Computed values

rutile TiO2 (P42/mnm), Al on Ti's site next to a vacancy of O, charge 0, spin 1/2, about C1 symmetry, nucleus: Ti with 6 O at 1.86 to 2.04 Å, 2.8 Å from the atom with the most spin by PBEsol on HSE06 geometries (remark: not checked against measurements) → e²qQ/h of ⁴⁷Ti 26.6 MHz
β-Si3N4 (P63/m), Ti on Si's site next to interstitial H, charge -2, spin 1/2, about Cs symmetry, nucleus: Ti with 1 H at 1.78 Å and 4 N at 1.93 to 2.07 Å, part of the defect and with the most spin by PBEsol on HSE06 geometries (remark: not checked against measurements) → e²qQ/h of ⁴⁷Ti -46.7 MHz